Simulation summary

HISS run on Al2 Cu1 Ti1 (R-3m), Ni on the Cu site (NiCu) (next to 6 Cu and 6 Ti), substitution level 1/8 (remark: doubtful: the average over energy may be far from the value at the Fermi level itself, and can even change the other way) finished: density of states within about 0.4 eV of the Fermi level = 0.531 states/eV per atom
LDA run on ordered Zr0.625Ti0.375N (P4/mmm) finished: density of states within about 0.4 eV of the Fermi level = 0.387 states/eV per atom
rev-vdW-DF2 run on B3 Nb2 (C2/c) finished: density of states within about 0.4 eV of the Fermi level = 0.289 states/eV per atom
optB88-vdW run on C2 P2 Ti1 V3 (P3m1), Se on the P site (Se(P)) (next to 3 Ti and 3 V), substitution level 1/8 finished: density of states within about 0.4 eV of the Fermi level = 0.430 states/eV per atom
WC run on Ta2MoSi2C5 (P3m1), neutral C-on-Mo antisite, 40-atom cell finished: density of states within about 0.4 eV of the Fermi level = 0.375 states/eV per atom
HISS run on C6 Hf1 Ta5 (C2/m), Sn on the Ta site (SnTa) (site 3 of 3), substitution level 1/15 (remark: doubtful) finished: density of states within about 0.4 eV of the Fermi level = 0.198 states/eV per atom
r2SCAN+SOC run on C1 Sb2 Sc2 Y2 (I4/mmm), Ge on the Sb site (GeSb), substitution level 1/10 finished: density of states within about 0.4 eV of the Fermi level = 0.691 states/eV per atom
HSE06 run on As1 B1 Ga1 Sb1 (Pmm2), neutral antisite Ga on the Sb sublattice (GaSb), simulation box of 32 atoms finished: density of states within about 0.4 eV of the Fermi level = 0.043 states/eV per atom
HSE06 run on Ge1 Ir1 Mg1 (P-62m), In on the Ge site (InGe) (next to 3 Ir and 6 Mg), substitution level 1/9 finished: density of states within about 0.4 eV of the Fermi level = 0.238 states/eV per atom
PBEsol run on Mo1 Si4 Ta1 Ti2 (Pmm2), neutral Mo monovacancy (VMo), simulation box of 32 atoms finished: density of states within about 0.4 eV of the Fermi level = 0.592 states/eV per atom
r²SCAN run on Ga2 Ge1 Sr2 (C2/m), neutral Ge monovacancy (VGe), simulation box of 30 atoms finished: density of states within about 0.4 eV of the Fermi level = 0.429 states/eV per atom
r²SCAN run on Ru5 Si3 (Pbam), Sn on the Ru site (SnRu) (next to 8 Ru and 6 Si), substitution level 1/20 finished: density of states within about 0.4 eV of the Fermi level = 0.557 states/eV per atom
PBEsol run on Ge1 La2 Ni3 Pt1 Si3 (P-4m2) finished: density of states within about 0.4 eV of the Fermi level = 0.578 states/eV per atom, energy of mixing from La2Ni3PtGe4 and La2Ni3PtSi4 in the P-4m2 structure = 2.257 meV/atom
HSE06 run on Mg2LaPt (Cmcm) finished: density of states within about 0.4 eV of the Fermi level = 0.451 states/eV per atom, shear modulus (Hill average) = 30.39 GPa, Young's modulus (Hill average) = 78.57 GPa, highest zone-centre vibration of the computed cell = 256.0 cm⁻¹, Poisson's ratio (Hill average) = 0.293, longitudinal speed of sound in a polycrystal = 3.916 km/s
r²SCAN run on Mo1 N1 (P63/mmc), Gd on the Mo site (GdMo) (site 1 of 2), substitution level 1/16 finished: density of states within about 0.4 eV of the Fermi level = 0.372 states/eV per atom, spin polarisation near the Fermi level = -0.23 %, net spin moment of the cell = 6.429 μB, largest spin moment on one atom = 6.688 μB
r2SCAN+rVV10 run on Cr1 Pd14 Te1 (P4/mmm), neutral Pd monovacancy (VPd) (site 1 of 5), simulation box of 32 atoms finished: density of states within about 0.4 eV of the Fermi level = 1.134 states/eV per atom, spin polarisation near the Fermi level = 22.51 %, largest spin moment on one atom = 3.505 μB